First-principles data

| compound | system | theory | remark | shortest lattice parameter of the pseudocubic cell [Å] | intermediate edge length of the pseudocubic cell [Å] | largest of the three pseudocubic cell lengths [Å] |
|---|---|---|---|---|---|---|
| antipolar o-Hf0.5Zr0.5O2 (Pbca) with 12.5% Y cation substitution compensated by 3.12% vacancies on the O sublattice | on a (001) polar-phase template at +2% epitaxial strain, in its own energetically favored orientation, one Hf14Zr14Y4O62 quasirandom configuration | PBEsol | not checked against measurements | 4.992 | 5.174 | 5.350 |
| nonpolar orthorhombic Pbcn polymorph of HfO2 at cation fractions of 6.25% Al and 3.12% Mo | fully relaxed, single Hf29Al2MoO64 SQS | r2SCAN | not checked against measurements | 4.871 | 5.181 | 5.701 |
| antipolar orthorhombic (Pbca) ZrO2 with Zn on 3.12% of the cation sites and compensating vacancies on 1.56% of the O sites | clamped to the polar phase's (111) plane at -2% biaxial strain, in its own lowest orientation, one quasi-random Zr31ZnO63 cell | PBEsol | not checked against measurements | 4.996 | 5.051 | 5.209 |
| antipolar o-Hf0.5Zr0.5O2 (Pbca) with Ce substituted at 12.5% of the cation sites | on a (001) polar-phase template at +2% epitaxial strain, in its own energetically favored orientation, one Hf14Zr14Ce4O64 quasirandom configuration | LDA | not checked against measurements | 4.946 | 5.151 | 5.335 |